Computed values

According to HSE06 hybrid DFT, the (010) surface plane of Ag2SnSe2Te in Cmc21, orthorhombic (7.5 Å film) has an EA of 4.09 eV.

According to mBJ, Te substituting for I (site 1 of 2) in RbKSr2I6 in R3 (1 in 18) has a total spin moment ms of the cell of 1 μ_B and a maximum spin magnetic moment on a single atom of 0.482 μ_B.

According to rVV10, a sheet of VSnSe4 in C2/m, monoclinic (2 layers) has an energy of cleavage of 0.45 J m⁻².

According to RPA@r²SCAN, HfTiZr2Se2O10 in Cm, monoclinic has a formation energy from the elements of -2.37 eV/atom.

At the r2SCAN meta-GGA level, a neutral v_Ba center in BaAu2Ga2 in P4/nmm, tetragonal (40-atom cell, from the pure elements) shows an energy of formation of 3.37 eV.

At the TM level, Hf13Re2Te10 in P1 (close pair) (remark: doubtful: it includes the strain energy of another functional's geometry) shows a pairwise interaction energy ΔE_int (positive = repulsive) of 1.444 eV.

According to DFT (PBEsol), a Cd_Au center in YAuAl in Pnma, orthorhombic (1 in 8) has an average DOS within approximately ±0.4 eV of the Fermi level of 0.549 states/eV per atom.

At the DFT (PBEsol) level, InAuCuBi in P3m1, trigonal shows an average DOS within approximately ±0.2 eV of the Fermi level of 0.334 states/eV per atom and a mean Fermi velocity ⟨vF⟩ of 10.36 10⁵ m/s.

At the PET-MAD-S 1.6 (machine-learned potential) level, Rb4SeTe in R-3m, rhombohedral (remark: without LO-TO splitting) shows a maximum zone-center phonon frequency (no LO-TO splitting) of 102 1/cm.

At the r2SCAN meta-GGA level, the (110) surface plane of Ti3NbRu4 in P4/mmm, tetragonal (10.8 Å film) shows a work function of 4.54 eV.

According to DFT (PBEsol), a (100) film of YMnFeGe2 (about 8 Å thick, with Re for the outermost Mn) has an average DOS within approximately ±0.2 eV of the Fermi level of 0.665 states/eV per atom, a spin polarisation near the Fermi level of -4.41 % and a maximum spin magnetic moment on a single atom of 1.976 μ_B.

According to HSE06 hybrid DFT, the (0001) surface plane of rhombohedral neodymium oxyfluoride (6.5 Å film) has a magnetization M of 1.00 Bohr magnetons per atom.

At the DFT (PBEsol) level, Zn substituting for Fe in FeCo3PtNi3 in R-3m (1 in 4) shows an average DOS within approximately ±0.4 eV of the Fermi level of 1.146 states/eV per atom, a spin polarisation near the Fermi level of -53.40 %, a total spin moment ms of the cell of 35.28 μ_B and a maximum spin magnetic moment on a single atom of 2.814 μ_B.

At the r2SCAN meta-GGA level, a Ge_Al center (next to 8 Al and 4 Cu) in CuAl7 in Cm, monoclinic (1 in 42) shows a ΔE_sub of 0.61 eV.

At the DFT (PBEsol) level, Ca2Au2PSb in P3m1 (remark: without LO-TO splitting) shows a maximum zone-center phonon frequency (no LO-TO splitting) of 214 1/cm.

According to r2SCAN meta-GGA, a Ta_Cu center in L12 PtCu3 (1 in 24) has a lattice parameter along the a axis of 3.703 Å, an average distance from the impurity site to the 12 nearest atoms of 2.653 Å and a lattice volume change on a per-atom basis of 1.645 %.